First-principles data

HSE06 predicts that the (110) surface of Tl2RuCl2Br4 in C2/m (11.3 Å film) (remark: doubtful: it includes the strain energy of another functional's geometry) has an E$_{surf}$ of 0.04 J/m².